Calculated properties

- AgPtAuO4 in Imma, orthorhombic: r2SCAN states at the Fermi level per eV per atom of its element (Ag 4d) 0.15, states at the Fermi level per eV per atom of its element (Pt 5d) 0.27, states at the Fermi level per eV per atom of its element (Au 5d) 0.45, states at the Fermi level per eV per atom of its element (O 2p) 0.25